Computed values

orthorhombic Cd4Hg2SeSTe4 [No. 21], -0.5% biaxial strain parallel to (001); HSE06 hybrid DFT; calculated energy band gap 0.76 eV
triclinic Pd2Cu13 [No. 2]; HISS; calculated energy band gap 0.00 eV
trigonal HfTaFe4 [No. 164]; DFT-LDA; calculated energy band gap 0.00 eV
cubic ReNi7 [No. 225]; DFT (PBEsol); calculated energy band gap 0.00 eV
Hg4Mg2SeTe5 [Cm]; DFT (PBEsol) (remark: doubtful: the gap is so narrow that the bands may be crossed or inverted); calculated energy band gap 0.02 eV
C16H8N2 [P-1]; DD-RSH-CAM; calculated energy band gap 3.04 eV
PtRhNiAl3 [P4mm], -2.4% uniaxial strain along [110]; BLYP; calculated energy band gap 0.00 eV
orthorhombic AlB3N4 [No. 44]; HSE06@PBE; calculated energy band gap 4.00 eV